Calculations on the (111) surface of Ba16HfOsW6O40 (P1) with r2SCAN meta-GGA yield a surface energy σ of 0.56 J/m².

With r2SCAN meta-GGA, we obtain for the (110) surface of MgZnAs4 (P2221) a surface energy σ of 0.63 J/m².

With r2SCAN meta-GGA, we obtain for Nb$_{14}$InLi$_{13}$O$_{28}$ (0001) (P3, no. 143) (remark: may be polar) a surface energy σ of 1.82 J/m².

With r2SCAN+rVV10, we obtain for the (001) surface of OsInGa2 (P-421m) (remark: may be polar) a surface energy σ of 1.63 J/m².

Calculations on Bi$_4$SnRh$_4$Sb$_3$ (-111) (P1, no. 1) with r2SCAN+rVV10 yield a surface energy σ of 1.10 J/m².

With r2SCAN+rVV10, we obtain for Ga$_2$CuRh (221) (Cmme, no. 67) a surface energy σ of 1.66 J/m².

Calculations on Zn$_2$Mn$_{10}$C$_5$ (203) (C2/m, no. 12) with r2SCAN meta-GGA yield a surface energy σ of 1.56 J/m².

With r2SCAN meta-GGA, we obtain for InNaB$_2$N$_2$ (0001) (P6$_3$/mmc, no. 194) a surface energy σ of 0.03 J/m².

With r2SCAN+rVV10, we obtain for Zn$_7$GeF$_{16}$ (100) (Pm, no. 6) a surface energy σ of 0.63 J/m².

Calculations on the (0001) surface of InSb2Se3S3 (P-3m1) with r2SCAN+rVV10 yield a surface energy σ of 0.15 J/m².

With r2SCAN meta-GGA, we obtain for RhAlLa$_2$O$_6$ (01-15) (R-3, no. 148) (remark: may be polar) a surface energy σ of 1.72 J/m².

With r2SCAN+rVV10, we obtain for TcSn$_4$Hg$_3$Ag$_7$LiTe$_8$Se$_8$ (001) (P1, no. 1) a surface energy σ of 0.38 J/m².

Calculations on the (021) surface of KCu5Si3 (Cmcm) with r2SCAN meta-GGA yield a surface energy σ of 0.93 J/m².

With r2SCAN meta-GGA, we obtain for the (131) surface of BaCu5Si3 (Cmcm) a surface energy σ of 1.06 J/m².

Calculations on the (118) surface of Zn4SnP2S3 (I-4m2) with r2SCAN meta-GGA yield a surface energy σ of 0.71 J/m².

Calculations on the (10-1) surface of Ca3ScAlSiS8 (P21/c) with r2SCAN meta-GGA (remark: perhaps lowered by a distortion) yield a surface energy σ of 0.50 J/m².

Calculations on Be$_3$Mo$_2$Si (111) (P4$_3$32, no. 212) with r2SCAN meta-GGA yield a surface energy σ of 2.44 J/m².

With r2SCAN+U+rVV10, we obtain for AlMn$_3$I$_7$ (02-21) (R-3, no. 148) (remark: perhaps lowered by a distortion) a surface energy σ of 0.16 J/m².

Calculations on the (20-21) surface of Ga$_2$O$_3$ (gallium(III) oxide) (P6$_1$, no. 169) with r2SCAN meta-GGA (remark: may be polar) yield a surface energy σ of 1.21 J/m².

Calculations on Al$_7$Cu$_{24}$As (100) (Pm-3m, no. 221) with r2SCAN meta-GGA yield a surface energy σ of 1.59 J/m².

With r2SCAN meta-GGA, we obtain for Al$_2$GaGeSiAs$_3$ (11-23) (R3m, no. 160) (remark: may be polar) a surface energy σ of 0.96 J/m².

With r2SCAN meta-GGA, we obtain for the (01-12) surface of YCdGaGe (P-3m1) a surface energy σ of 0.80 J/m².

With r2SCAN+rVV10, we obtain for BeN$_2$O$_6$ (100) (I-42d, no. 122) a surface energy σ of 0.23 J/m².

With r2SCAN+rVV10, we obtain for the (001) surface of Ca(PF$_6$)$_2$ (calcium hexafluorophosphate) (P-4m2, no. 115) a surface energy σ of 0.08 J/m².

With r2SCAN meta-GGA, we obtain for Fe$_3$Mn$_3$Nb$_2$Zr$_2$Si$_2$ (11-21) (P-6m2, no. 187) a surface energy σ of 2.28 J/m².

Calculations on Mo$_4$Ag$_2$S$_9$ (001) (P2$_1$, no. 4) with r2SCAN+rVV10 yield a surface energy σ of 0.19 J/m².

With r2SCAN+U, we obtain for the (100) surface of Li3MoO4 (I-42m) a surface energy σ of 0.81 J/m².

Calculations on Al$_2$Ga$_4$Ir$_2$Co$_3$ (01-12) (P-3m1, no. 164) (spin polarization neglected) with DFT (PBEsol) yield a surface energy σ of 1.78 J/m².

With r2SCAN meta-GGA, we obtain for ordered Cu$_3$Ta$_{0.2}$Nb$_{0.8}$S$_4$ (11-20) (R3m, no. 160) a surface energy σ of 0.71 J/m².

With r2SCAN+rVV10, we obtain for ordered BeGe$_{0.5}$Si$_{0.5}$P$_2$ (100) (I-42m, no. 121) a surface energy σ of 1.47 J/m².

Calculations on TlSc$_2$YN (001) (P4/mmm, no. 123) with r2SCAN meta-GGA yield a surface energy σ of 1.12 J/m².

With r2SCAN meta-GGA, we obtain for ReTi$_3$O (001) (Cmcm, no. 63) a surface energy σ of 2.10 J/m².